DFT results

[r²SCAN] hexagonal Nb2SiV3 (space group P63/mmc): reflectance (λ = 450 nm) = 58 %, reflectance (λ = 550 nm) = 58 %, reflectance (λ = 633 nm) = 63 %, reflectance (λ = 650 nm) = 63 %
[r²SCAN] monoclinic Ag3LaMg9 (space group C2/m): reflectance (λ = 450 nm) = 65 %, reflectance (λ = 550 nm) = 72 %, reflectance (λ = 633 nm) = 73 %, reflectance (λ = 650 nm) = 72 %
[r²SCAN] monoclinic Ba2BiCu2S5 (space group C2/m): reflectance (λ = 450 nm) = 26 %, reflectance (λ = 550 nm) = 22 %, reflectance (λ = 633 nm) = 18 %, reflectance (λ = 650 nm) = 17 %
[r²SCAN] tetragonal Ag4Mg3Zn4 (space group I4/mmm): reflectance (λ = 450 nm) = 70 %, reflectance (λ = 550 nm) = 68 %, reflectance (λ = 633 nm) = 67 %, reflectance (λ = 650 nm) = 67 %
[r²SCAN] tetragonal In3Rh4Zn (space group P4/mmm): reflectance (λ = 450 nm) = 49 %, reflectance (λ = 550 nm) = 52 %, reflectance (λ = 633 nm) = 53 %, reflectance (λ = 650 nm) = 53 %
[r²SCAN] Y3Pd8Cu (space group R3m): reflectance (λ = 450 nm) = 56 %, reflectance (λ = 550 nm) = 57 %, reflectance (λ = 633 nm) = 55 %, reflectance (λ = 650 nm) = 54 %
[r²SCAN] monoclinic Pd4Pt3 (space group C2/m): reflectance (λ = 450 nm) = 68 %, reflectance (λ = 550 nm) = 74 %, reflectance (λ = 633 nm) = 76 %, reflectance (λ = 650 nm) = 76 %
[r²SCAN] trigonal AsCHfNb (space group P-3m1): reflectance (λ = 450 nm) = 46 %, reflectance (λ = 550 nm) = 48 %, reflectance (λ = 633 nm) = 53 %, reflectance (λ = 650 nm) = 54 %
[r²SCAN] monoclinic BiIn6Mg (space group C2/m): reflectance (λ = 450 nm) = 79 %, reflectance (λ = 550 nm) = 79 %, reflectance (λ = 633 nm) = 78 %, reflectance (λ = 650 nm) = 78 %
[r²SCAN] orthorhombic iron trialuminide (FeAl3) (space group Cmcm): reflectance (λ = 450 nm) = 43 %, reflectance (λ = 550 nm) = 43 %, reflectance (λ = 633 nm) = 41 %, reflectance (λ = 650 nm) = 41 %
[r²SCAN] tetragonal PtRhRu2 (space group P4mm): reflectance (λ = 450 nm) = 75 %, reflectance (λ = 550 nm) = 79 %, reflectance (λ = 633 nm) = 79 %, reflectance (λ = 650 nm) = 80 %
[r²SCAN] orthorhombic CuScSn2 (space group Cmcm): reflectance (λ = 450 nm) = 58 %, reflectance (λ = 550 nm) = 59 %, reflectance (λ = 633 nm) = 61 %, reflectance (λ = 650 nm) = 61 %
[r²SCAN] tetragonal LaPdSc (space group P4/nmm): reflectance (λ = 450 nm) = 43 %, reflectance (λ = 550 nm) = 61 %, reflectance (λ = 633 nm) = 60 %, reflectance (λ = 650 nm) = 59 %
[r²SCAN] tetragonal Cu3Ge4La2Ni (space group P-4m2): reflectance (λ = 450 nm) = 47 %, reflectance (λ = 550 nm) = 50 %, reflectance (λ = 633 nm) = 52 %, reflectance (λ = 650 nm) = 52 %
[r²SCAN] BaSrZn4 (space group Immm): reflectance (λ = 450 nm) = 53 %, reflectance (λ = 550 nm) = 67 %, reflectance (λ = 633 nm) = 68 %, reflectance (λ = 650 nm) = 69 %
[r²SCAN] tetragonal Al3Au4GeSr2 (space group P-4m2): reflectance (λ = 450 nm) = 64 %, reflectance (λ = 550 nm) = 70 %, reflectance (λ = 633 nm) = 74 %, reflectance (λ = 650 nm) = 75 %
[r²SCAN] Nb5Rh4Pt (space group P4/mmm): reflectance (λ = 450 nm) = 60 %, reflectance (λ = 550 nm) = 64 %, reflectance (λ = 633 nm) = 63 %, reflectance (λ = 650 nm) = 62 %
[r²SCAN] MgPd3 (space group Pmmn): reflectance (λ = 450 nm) = 54 %, reflectance (λ = 550 nm) = 58 %, reflectance (λ = 633 nm) = 58 %, reflectance (λ = 650 nm) = 58 %
[r²SCAN] tetragonal InIr2Ta2 (space group P4/mbm): reflectance (λ = 450 nm) = 56 %, reflectance (λ = 550 nm) = 55 %, reflectance (λ = 633 nm) = 55 %, reflectance (λ = 650 nm) = 55 %
[r²SCAN] cubic CaLaPdZn (space group F-43m): reflectance (λ = 450 nm) = 41 %, reflectance (λ = 550 nm) = 52 %, reflectance (λ = 633 nm) = 40 %, reflectance (λ = 650 nm) = 37 %
[r²SCAN] orthorhombic In4LaRh2Y (space group Amm2): reflectance (λ = 450 nm) = 52 %, reflectance (λ = 550 nm) = 47 %, reflectance (λ = 633 nm) = 51 %, reflectance (λ = 650 nm) = 51 %
[r²SCAN] orthorhombic Ba3Cu3Ga8 (space group Immm): reflectance (λ = 450 nm) = 58 %, reflectance (λ = 550 nm) = 55 %, reflectance (λ = 633 nm) = 57 %, reflectance (λ = 650 nm) = 57 %
[r²SCAN] tetragonal Ga3La2PdPt4 (space group P-4m2): reflectance (λ = 450 nm) = 47 %, reflectance (λ = 550 nm) = 48 %, reflectance (λ = 633 nm) = 56 %, reflectance (λ = 650 nm) = 56 %
[r²SCAN] tetragonal Mg2Pd2Y (space group I4/mmm): reflectance (λ = 450 nm) = 51 %, reflectance (λ = 550 nm) = 61 %, reflectance (λ = 633 nm) = 75 %, reflectance (λ = 650 nm) = 76 %
[r²SCAN] L12 Pd3Pt (space group Pm-3m): reflectance (λ = 450 nm) = 69 %, reflectance (λ = 550 nm) = 72 %, reflectance (λ = 633 nm) = 76 %, reflectance (λ = 650 nm) = 76 %
[r²SCAN] cubic CEuRh3 (space group Pm-3m): reflectance (λ = 450 nm) = 49 %, reflectance (λ = 550 nm) = 55 %, reflectance (λ = 633 nm) = 54 %, reflectance (λ = 650 nm) = 54 %
[r²SCAN] tetragonal InRuSc2 (space group P4/mmm): reflectance (λ = 450 nm) = 47 %, reflectance (λ = 550 nm) = 49 %, reflectance (λ = 633 nm) = 54 %, reflectance (λ = 650 nm) = 55 %
[r²SCAN] rhombohedral CuFePt2 (space group R-3m): reflectance (λ = 450 nm) = 57 %, reflectance (λ = 550 nm) = 62 %, reflectance (λ = 633 nm) = 67 %, reflectance (λ = 650 nm) = 68 %
[r²SCAN] rhombohedral Ir7Y3Zn2 (space group R-3m): reflectance (λ = 450 nm) = 59 %, reflectance (λ = 550 nm) = 61 %, reflectance (λ = 633 nm) = 68 %, reflectance (λ = 650 nm) = 68 %
[r²SCAN] orthorhombic CaLaMg4Pt2 (space group Amm2): reflectance (λ = 450 nm) = 51 %, reflectance (λ = 550 nm) = 58 %, reflectance (λ = 633 nm) = 60 %, reflectance (λ = 650 nm) = 60 %
[r²SCAN] tetragonal Ag6As2Ba (space group P4/mmm): reflectance (λ = 450 nm) = 47 %, reflectance (λ = 550 nm) = 46 %, reflectance (λ = 633 nm) = 42 %, reflectance (λ = 650 nm) = 43 %
[r²SCAN] Ni5Cu2Zn (space group I4/mmm): reflectance (λ = 450 nm) = 57 %, reflectance (λ = 550 nm) = 66 %, reflectance (λ = 633 nm) = 67 %, reflectance (λ = 650 nm) = 68 %